formula, system, functional, remark, result
bare Mo(110) slab, "reaction Mo(PhEt)2 → C16H19Mo* + H* (by C-H scission; Mo(PhEt)2 = bis(ethylbenzene)molybdenum), supercell area of 1.12 nm²", r²SCAN+rVV10, crowded by its periodic images, C-H distance at the transition state (a bond that the reaction breaks) 1.47 Å; lower bound on the transition state's imaginary frequency 814 cm-1; zero-point correction to the transition-state energy (relative to the separated reactants) -0.38 eV
bare Ru(0001) slab, "reaction benzotriazole → C6H4N3* + H* (by C-H scission), supercell area of 1.01 nm²", r²SCAN+rVV10, -, C-H distance at the transition state (a bond that the reaction breaks) 1.55 Å; lower bound on the transition state's imaginary frequency 885 cm-1
bare Cu(111) slab, "reaction BuCCH → C6H9* + H* (by C-H scission; BuCCH = 1-hexyne), supercell area of 0.88 nm²", r²SCAN+rVV10, -, C-H distance at the transition state (a bond that the reaction breaks) 1.55 Å; lower bound on the transition state's imaginary frequency 1179 cm-1; zero-point correction to the transition-state energy (relative to the separated reactants) -0.19 eV